| formula | case | method | remark | energy of the transition state relative to the gas-phase reactant [eV] |
|---|---|---|---|---|
| the reaction MoH2Cp2* → MoHCp2* + H* on Mo(110) | - | rev-vdW-DF2 | this method missed its lab check; it probably has a faster way to split | -4.50 |
| surface reaction AlH(CH3)2* → Al(CH3)2* + H* over NiAl(110) (Al/Ni termination) at an acac coverage of 2.4 per nm² | 1.64 nm² cell, acac: acetylacetonate | RPBE//rev-vdW-DF2 | - | -0.34 |